Crystal, System, Functional, Length of the new H-Si bond in the product [Å]
"chlorine-terminated Si(001)-2×1 surface, in-plane strain +3.0% (positive = tensile)", "reaction GeH4(g) + Cl* → H* + GeH3Cl(g) (exchange with a surface group; the two bonds swap partners) at a surface Si atom, cell cross-section 2.51 nm² parallel to the surface", r2SCAN+rVV10, 1.49